crystal & case & theory & remark & result \\
\hline
Zr in place of one Ni atom 4.0 Å below the ferromagnetic Ni(111) surface & - & r2SCAN+rVV10 on rescaled rev-vdW-DF2 geometries & the same calculation in rev-vdW-DF2 missed its lab check on pure metals & substitution energy (Zr taken from solid Zr, Ni returned to ferromagnetic solid Ni) -0.40 eV \\
Nb in place of one Mo atom 1.1 Å below the Si-terminated tetragonal MoSi2(112) surface & - & BEEF-vdW on rescaled rev-vdW-DF2 geometries & the same calculation in rev-vdW-DF2 missed its lab check on pure metals & substitution energy (Nb taken from solid Nb, Mo returned to solid Mo) 0.06 eV; segregation energy (from the like site 5.0 Å deep, negative if this site is favored) -0.24 eV \\
MnP-type RhSi(011) slab in which one Rh atom 0.8 Å below the Si-terminated surface is replaced by Ir & indexed with b < a < c & RPBE on rescaled rev-vdW-DF2 geometries & the same calculation in rev-vdW-DF2 missed its lab check on pure metals & substitution energy (Ir taken from solid Ir, Rh returned to solid Rh) 0.24 eV; segregation energy (from the like site 3.3 Å deep, negative if this site is favored) 0.01 eV \\
Nb in place of one Ru atom 4.2 Å below the Al/Ru-terminated RuAl(110) surface & - & rev-vdW-DF2 & this method missed its lab check on pure metals & substitution energy (Nb taken from solid Nb, Ru returned to solid Ru) 0.55 eV \\
substitutional Au on the Hf site in amorphous Hf$_{41}$Si$_{11}$N$_{48}$ & average over sites & RPBE on r2SCAN geometries & not checked against measurements; a learned potential made the glass & substitution energy (against bulk Au and bulk Hf) 3.16 eV \\
stepped Rh(211) with one top-plane Rh atom replaced by Zr & - & rev-vdW-DF2 & this method missed its lab check on pure metals & substitution energy (Zr taken from solid Zr, Rh returned to solid Rh) -2.60 eV; segregation energy (from the like site 4.5 Å deep, negative if this site is favored) -0.65 eV \\
Zr substituting for one Si atom at a depth of 3.3 Å in Ni/Si-terminated NiSi(010) & indexed with b < a < c & r2SCAN+rVV10 on rescaled rev-vdW-DF2 geometries & the same calculation in rev-vdW-DF2 missed its lab check on pure metals; metastable, as a structure with a displaced host atom lies lower & substitution energy (Zr taken from solid Zr, Si returned to solid Si) 0.47 eV; segregation energy (from the like site 5.0 Å deep, negative if this site is favored) -0.51 eV \\
Zr substituting for one Ti atom at a depth of 2.2 Å in Ti(0001) & - & r2SCAN+rVV10 on rescaled rev-vdW-DF2 geometries & the same calculation in rev-vdW-DF2 missed its lab check on pure metals; magnetic, but relaxed without spin & substitution energy (Zr taken from solid Zr, Ti returned to solid Ti) 0.27 eV; segregation energy (from the like site 4.5 Å deep, negative if this site is favored) 0.05 eV \\
substitutional Zr at a top-layer Si site of the Si-terminated tetragonal WSi$_{2}$(112) surface & - & r2SCAN+rVV10 on rescaled rev-vdW-DF2 geometries & the same calculation in rev-vdW-DF2 missed its lab check on pure metals & substitution energy (Zr taken from solid Zr, Si returned to solid Si) -0.48 eV; segregation energy (from the like site 4.4 Å deep, negative if this site is favored) -1.98 eV \\
substitutional H at a top-layer Al site of the Al-terminated NiAl(100) surface & H relaxed to one side of the vacancy, including the energy of vacancy formation & BEEF-vdW on rescaled rev-vdW-DF2 geometries & the same calculation in rev-vdW-DF2 missed its lab check on pure metals; the clean slab may be magnetic; metastable, as the impurity lies lower away from the site & substitution energy (H taken from gaseous ½ H2, Al returned to solid Al) 0.89 eV \\
P on Ta's site in amorphous Ta50Si20N30 & mean over sites & RPBE on r2SCAN geometries & not checked against measurements; a learned potential made the glass & substitution energy (against bulk P and bulk Ta) 1.60 eV \\
gallium incorporated at one Si lattice site 5.6 Å beneath the ZrSi$_{2}$(021) surface (Si-terminated) & c shortest, b longest axis (c < a < b) & rev-vdW-DF2 & this method missed its lab check on pure metals & substitution energy (Ga taken from gaseous GaH3 minus 3/2 H2, Si returned to solid Si) -1.23 eV \\
one H atom filling a single Ir vacancy 0.6 Å beneath the Si-terminated (011) facet of IrSi & axes b < a < c, H sits at the side of the vacancy, whose formation is included & RPBE on rescaled rev-vdW-DF2 geometries & the same calculation in rev-vdW-DF2 missed its lab check on pure metals; metastable, as the impurity lies lower away from the site & substitution energy (H taken from gaseous ½ H2, Ir returned to solid Ir) 1.86 eV; segregation energy (from the like site 3.5 Å deep, negative if this site is favored) 0.24 eV \\
Zr substituting for one Mo atom at a depth of 1.4 Å in Mo(100) & - & RPBE on rescaled rev-vdW-DF2 geometries & the same calculation in rev-vdW-DF2 missed its lab check on pure metals & substitution energy (Zr taken from solid Zr, Mo returned to solid Mo) 0.04 eV; segregation energy (from the like site 4.6 Å deep, negative if this site is favored) -0.18 eV \\
Sn in place of one Ru atom 2.3 Å below the Ru(10-11) surface & - & BEEF-vdW on rescaled rev-vdW-DF2 geometries & the same calculation in rev-vdW-DF2 missed its lab check on pure metals & substitution energy (Sn taken from solid α-Sn, Ru returned to solid Ru) 0.90 eV; segregation energy (from the like site 4.4 Å deep, negative if this site is favored) 0.21 eV \\
substitutional Zr on the Ta site in amorphous Ta$_{50}$N$_{32}$O$_{18}$ & average over sites & RPBE on r2SCAN geometries & not checked against measurements; a learned potential made the glass & substitution energy (against bulk Zr and bulk Ta) -0.67 eV \\
substitutional Nb at a lattice site 0.7 Å below the stepped Ir(211) surface & - & BEEF-vdW on rescaled rev-vdW-DF2 geometries & the same calculation in rev-vdW-DF2 missed its lab check on pure metals & substitution energy (Nb taken from solid Nb, Ir returned to solid Ir) -1.92 eV; segregation energy (from the like site 4.6 Å deep, negative if this site is favored) -0.11 eV \\
Pd substituting for one Cu atom at a depth of 4.1 Å in Cu(111) & - & rev-vdW-DF2 & this method missed its lab check on pure metals & substitution energy (Pd taken from solid Pd, Cu returned to solid Cu) -0.42 eV \\
Mo in place of one Ti atom in the top plane of the Si/Ti-terminated C54-TiSi2(131) surface & axes a < b < c & BEEF-vdW on rescaled rev-vdW-DF2 geometries & the same calculation in rev-vdW-DF2 missed its lab check on pure metals & substitution energy (Mo taken from solid Mo, Ti returned to solid Ti) 0.60 eV; segregation energy (from the like site 4.6 Å deep, negative if this site is favored) 0.47 eV \\
Si on Zr's site in amorphous Ni50Zr50 & mean over sites & PBEsol on r2SCAN geometries & not checked against measurements; a learned potential made the glass; only 2 sites gave a value & substitution energy (against bulk Si and bulk Zr) -0.91 eV \\
Sc substituting for one W atom at a depth of 4.6 Å in W(100) & - & rev-vdW-DF2 & this method missed its lab check on pure metals & substitution energy (Sc taken from solid Sc, W returned to solid W) 0.61 eV \\
Ge substituting for one Ti atom at a depth of 0.2 Å in Si/Ti-terminated Ti$_{5}$Si$_{3}$(0001) & - & BEEF-vdW on rescaled rev-vdW-DF2 geometries & the same calculation in rev-vdW-DF2 missed its lab check on pure metals; a whole plane shifted sideways, so it may depend on the slab's size & substitution energy (Ge taken from solid Ge, Ti returned to solid Ti) 0.30 eV; segregation energy (from the like site 5.1 Å deep, negative if this site is favored) -2.20 eV \\
CoSi(100) slab with one Pd atom substituted at the Co site 0.1 Å below its Co/Si-terminated surface & - & BEEF-vdW on rescaled rev-vdW-DF2 geometries & the same calculation in rev-vdW-DF2 missed its lab check on pure metals; the clean slab may be magnetic & substitution energy (Pd taken from solid Pd, Co returned to ferromagnetic solid Co) -0.55 eV \\
substitutional Pt on the W site in amorphous W$_{50}$Si$_{20}$N$_{30}$ & average over sites & DFT-r2SCAN & not checked against measurements; a learned potential made the glass & substitution energy (against bulk Pt and bulk W) 0.45 eV \\
substitutional Y on the Zr site in amorphous Ru$_{50}$Zr$_{50}$ & average over sites & PBEsol on r2SCAN geometries & not checked against measurements; a learned potential made the glass; only 1 site gave a value & substitution energy (against bulk Y and bulk Zr) 0.49 eV \\
Ir_Al in CuAl$_{2}$(001) (θ phase, Al termination, depth 4.7 Å) & - & r2SCAN+rVV10 on rescaled rev-vdW-DF2 geometries & the same calculation in rev-vdW-DF2 missed its lab check on pure metals & substitution energy (Ir taken from solid Ir, Al returned to solid Al) -0.74 eV \\
substitutional La on the Cu site in amorphous Cu$_{50}$Zr$_{50}$ & average over sites & DFT-r2SCAN & not checked against measurements; a learned potential made the glass & substitution energy (against bulk La and bulk Cu) 1.74 eV \\
one palladium atom incorporated in gamma-phase TiAl at the aluminum lattice site 2.7 Å below the (110) surface terminated by aluminum & Miller indices refer to the four-atom cell & BEEF-vdW on rescaled rev-vdW-DF2 geometries & the same calculation in rev-vdW-DF2 missed its lab check on pure metals & substitution energy (Pd taken from solid Pd, Al returned to solid Al) -0.30 eV; segregation energy (from the like site 5.5 Å deep, negative if this site is favored) -0.10 eV \\
substitutional Nb on the Ta site in amorphous Ru$_{37}$Ta$_{37}$N$_{26}$ & average over sites & DFT-r2SCAN & not checked against measurements; a learned potential made the glass; only 2 sites gave a value & substitution energy (against bulk Nb and bulk Ta) 0.05 eV \\
Sc substituting for one Ti atom at a depth of 3.1 Å in Si/Ti-terminated TiSi(210) & axes b < c < a & rev-vdW-DF2 & this method missed its lab check on pure metals & substitution energy (Sc taken from solid Sc, Ti returned to solid Ti) 0.12 eV; segregation energy (from the like site 5.1 Å deep, negative if this site is favored) -0.06 eV \\
substitutional Bi on the Ni site in amorphous Ni$_{60}$Nb$_{40}$ & average over sites & RPBE on r2SCAN geometries & not checked against measurements; a learned potential made the glass; only 2 sites gave a value & substitution energy (against bulk Bi and bulk Ni) 2.01 eV \\
Ta(110) with one top-layer Ta atom replaced by Pd & - & r2SCAN+rVV10 on rescaled rev-vdW-DF2 geometries & the same calculation in rev-vdW-DF2 missed its lab check on pure metals & substitution energy (Pd taken from solid Pd, Ta returned to solid Ta) -1.13 eV; segregation energy (from the like site 4.6 Å deep, negative if this site is favored) -0.35 eV \\